Computed values

La5AuSn2 [Pbam], Ge substituting for Sn, 1 in 8
functional: r2SCAN
energy of substitution: 0.15 eV

B5P2AsSb2 [R3m], Bi_Sb center (site 2 of 2), substitution level 1/6
functional: LAK
remark: doubtful: it includes the strain energy of another functional's geometry
energy of substitution: 1.56 eV

Cd3S2Se [Cc], (010) surface, 3.6 Å film
functional: HSEsol
electron affinity: 3.50 eV

zinc metatitanate (ZnTiO3) [Cmc21], (110) facet, 11.8 Å thick
functional: HISS
calculated electronic band gap: 5.18 eV
measured: bulk ZnTiO3 (R-3): band gap = 3.06 eV

Hf2Au3, (110)-oriented film, thickness of about 7 Å, with substitution of the outermost Au by Ag
functional: r2SCAN
remark: doubtful
DOS near E_F (about ±0.2 eV): 0.868 states/eV per atom

Cd2ZnSe3 (11-20) [P3m1], 10.5 Å thick
functional: TASK
electron affinity: 3.35 eV

MnFe3PtNi3 (110) [P4mm], 9.2 Å thick
functional: WC
net magnetic moment μ: 1.86 μB/atom

Mg8Ga [I4/mmm]
functional: WC
DOS near E_F (about ±0.2 eV): 0.382 states/eV per atom

BaRh2Zn (11-20) [R3m], 8.7 Å thick
functional: HISS+SOC
remark: doubtful: it includes the strain energy of another functional's geometry
surface energy: 1.12 J/m²

MgSc2Ge2 (101) [P4/mbm], 12.0 Å thick
functional: r2SCAN
DOS near E_F (about ±0.2 eV): 0.420 states/eV per atom

ScCu2Al3 [P6/mmm], V_Cu (q = 0) center, vs. pure elements, 36 atoms/cell
functional: PBEsol
E_f: 0.77 eV

Cd2Zn3S3Se2 [Imm2], V_Se (q = 0) center (next to 4 Zn), vs. pure elements, 30 atoms/cell
functional: PBEsol
E_f: 3.47 eV

Ga2PAs, (010)-oriented film, ~14 Å slab cut parallel to {11-20} of the hexagonal parent structure, with N occupying the outermost As sites
functional: LDA
calculated electronic band gap: 0.27 eV

MnFeCoPd8 [Cm]
functional: MVS
net magnetic moment μ: 1.08 μB/atom

Mg5ZnO6 (110) [P-4m2], 4.0 Å thick
functional: HSE06
calculated electronic band gap: 2.61 eV

BeCdZnTe3 [P3m1], (11-20) surface, 8.5 Å film
functional: r2SCAN
surface energy: 0.23 J/m²